{"formula": "orthorhombic PtCo3", "sg": "Pmmn", "xc": "r2SCAN+DMFT at 600 K with a fixed double counting, paramagnetic", "PM-state E_gap (DMFT) [eV]": 0.0, "largest instantaneous local magnetic moment along one axis from DMFT [Bohr magnetons]": 1.62, "maximum persistent local moment μ_loc (one Cartesian component, paramagnetic DMFT) [Bohr magnetons]": 0.82}
{"formula": "UTi", "sg": "Pmma", "case": "(010) surface", "xc": "DFT (PBEsol)", "E_surf [J m⁻²]": 2.47}
{"formula": "tetragonal BeB2O4", "sg": "I-4", "xc": "r2SCAN meta-GGA", "total magnetic moment per atom [μB per atom]": 0.00}
{"formula": "triclinic NO2", "sg": "P-1", "xc": "rev-vdW-DF2", "ρ [g/cm3]": 1.97, "ΔE vs. competing phases [meV per atom]": 78, "observed": "NO2 (solid, Im-3): density 1.979 g/cm³ (78 K)"}